SiC (P3m1), O substituting for C (site 1 of 5), 1 in 35 by r2SCAN+rVV10 (remark: doubtful) => calculated gap between filled and empty levels 0.413 eV